First-principles data

| crystal | case | theory | remark | polar displacement of the metals along the armchair axis at s = 0.29 Å [Å] | polar displacement of the metals along the armchair axis at s = 0.59 Å [Å] | polar displacement of the metals along the armchair axis at s = 0.96 Å [Å] | polar displacement of the metals along the armchair axis at s = 1.65 Å [Å] | polar displacement of the metals along the armchair axis at s = 2.25 Å [Å] |
|---|---|---|---|---|---|---|---|---|
| two-dimensional SiS monolayer with the SnS-type lattice | coherent polarization switching at fixed lattice, s = path length over all atoms | r2SCAN+rVV10 | not checked against measurements | 0.73 | 0.58 | 0.34 | 0.01 | 0.00 |